Simulation summary

crystal, space group, functional, remark, result
Al₂Ga₂Ba, I4/mmm, DFT (r2SCAN), -, number of electrons in occupied 3p states per Al atom 2.3; Al 3p-band center vs. EF (occupied states) -2.98 eV
Ga₂Pd₄Sc₃, C2/m, DFT (r2SCAN), -, average QTAIM charge of Sc 1.59 e; average QTAIM charge of Pd -1.19 e; average QTAIM charge of Ga 0.00 e
Ca₂Cs₃I₂Br₅, I4/mmm, r2SCAN+rVV10 shifted to the HSE06 gap, -, absorption threshold for vertical transitions at α = 1 μm⁻¹ 5.47 eV; calculated offset of the absorption onset above the band gap 0.13 eV; absorption threshold for vertical transitions at α = 10 μm⁻¹ 5.79 eV; optical absorption coefficient for vertical transitions at a wavelength of 589 nm 0.00 per μm; ideal solar cell efficiency for a 0.5 μm thick absorber with direct absorption only 0.0 %
CdSr₂O₂Cl₂, C2/m, r2SCAN shifted to the HSE06 gap, -, refractive index along c* at a wavelength of 589 nm 1.82; refractive index along the b axis at 589 nm 1.83; refractive index na at 589 nm 1.84
Cd₂SeS, P-4m2, r2SCAN+rVV10, -, energy spacing of the two uppermost valence bands 0.00 eV
SnSrSe₂, Pmc2₁, r2SCAN+rVV10, -, mean atomic volume 28 Å3/atom
WCrLaCaO₆, Pc, r2SCAN+U, -, elastic stiffness constant C44 74.6 GPa; elastic stiffness constant C55 51.6 GPa; elastic stiffness constant C66 104 GPa; elastic stiffness constant C15 -1.0 GPa; elastic stiffness constant C25 6.9 GPa; elastic stiffness constant C35 5.9 GPa
Li₂KCsSe₂, P4mm, r2SCAN+rVV10 shifted to the HSE06 gap, -, "refractive index for 589 nm light polarised normal to the c axis 2.09; n (E ∥ c, λ = 589 nm) 2.12"
SnSiP₂O₈, C2/m, hybrid DFT (HSE06), -, calculated Eg 5.6 eV
CsTlFeBr4, P21/m, hybrid DFT (HSE06), -, calculated Eg 3.5 eV
GaPdHf₂, Amm2, DFT (r2SCAN), -, elastic stiffness constant C11 218 GPa; elastic stiffness constant C12 120 GPa; elastic stiffness constant C13 118 GPa; elastic stiffness constant C22 167 GPa; elastic stiffness constant C23 115 GPa; elastic stiffness constant C33 229 GPa
Y₆Ge₂AsTe₃, C2/m, r2SCAN+rVV10, -, elastic stiffness constant C44 71.0 GPa; elastic stiffness constant C55 41.4 GPa; elastic stiffness constant C66 35.8 GPa; elastic stiffness constant C15 16.3 GPa; elastic stiffness constant C25 -8.3 GPa; elastic stiffness constant C35 -6.2 GPa
Mo₂YLaSi₂C, Cm, DFT (r2SCAN), -, elastic stiffness constant C46 9.1 GPa
AgCuY, P2₁/c, DFT (r2SCAN), -, imaginary part of the interband dielectric function at 0.5 eV 82; imaginary part of the interband dielectric function at 0.75 eV 59; imaginary part of the interband dielectric function at 1 eV 43; imaginary part of the interband dielectric function at 1.25 eV 32; imaginary part of the interband dielectric function at 1.5 eV 23; imaginary part of the interband dielectric function at 2 eV 13
NpH2Br, R-3m, r2SCAN+rVV10, -, Br 4p-band center vs. VBM (occupied states) -3.70 eV
W₅V₅Si₆, Cm, DFT (r2SCAN), "metallic, and in good metals electrons carry most of the heat", electronic thermal conductivity κe at room temperature estimated using the Wiedemann-Franz law 5.3 W m-1 K-1; K/μ 1.76; longitudinal sound velocity 6.51 km s⁻¹; transverse acoustic velocity 3.70 km s⁻¹; Debye sound velocity vD 4.12 km s⁻¹; Debye characteristic temperature 513 K; minimum lattice thermal conductivity κ_min 1.4 W m-1 K-1
PuMg₂Cs₃Cl₉, P-3m1, r2SCAN+rVV10, -, hole eff. mass (ab plane) 44 m_e
In₅CoEr, P4/mmm, DFT (r2SCAN), -, "ħω_p 4.42 eV; root mean square (RMS) electron velocity on the Fermi surface 7.23 ×10⁵ m/s; product of resistivity and mean free path 18.9 ×10⁻¹⁶ Ω m²; ωp,min 3.55 eV; maximum plasma frequency 4.80 eV; best-axis ρλ 16.3 ×10⁻¹⁶ Ω m²"
AgTl₂ICl₆, C2/m, r2SCAN+rVV10, -, electron DOS mass mde 1.4 m_e; effective density of states for electrons at room temperature 4.2e+19 cm⁻³; spacing of the two lowest CBs 0.29 eV; mh* 0.41 m_e; hole density-of-states effective mass 0.84 m_e; effective density of states at the valence band edge at room temperature 1.9e+19 cm⁻³
La4Bi2SbP, P2/m, r2SCAN+rVV10, -, "color coordinate L* 66; CIE a* -2; CIELAB b* (+ yellow, − blue) -5; CIELAB chroma C* 6"
PuTl₂KF₆, C2/m, r2SCAN shifted to the HSE06 gap, -, refractive index along the b axis at 589 nm 1.67; index of refraction at 589 nm almost perpendicular to the ab-plane 1.68; refractive index at 589 nm in a direction 9° from the a axis 1.71
Ga₂Co₃CrV₂, Pn-3m, DFT (r2SCAN), -, average QTAIM charge of V 0.93 e; average QTAIM charge of Cr 0.22 e; average QTAIM charge of Co -0.61 e; average QTAIM charge of Ga -0.13 e
La₃AsS₂, Immm, r2SCAN+rVV10, -, width of the photon-energy range with hyperbolic dispersion 0.00 eV; average interband ε₂ between 800 and 2500 nm 1.3
Ga₄Ag₄Ba₃, Immm, DFT (r2SCAN), -, imaginary part of the interband dielectric function at 0.5 eV 86; imaginary part of the interband dielectric function at 0.75 eV 51; imaginary part of the interband dielectric function at 1 eV 37; imaginary part of the interband dielectric function at 1.25 eV 28; imaginary part of the interband dielectric function at 1.5 eV 20; imaginary part of the interband dielectric function at 2 eV 9.4